Computed values

With hybrid DFT (HSE06), we obtain for the (010) surface of RuRh2Co2Al5 (space group Cm) (4.1 Å film) (remark: doubtful: it includes the strain energy of another functional's geometry) a surface energy of 2.07 J/m^2.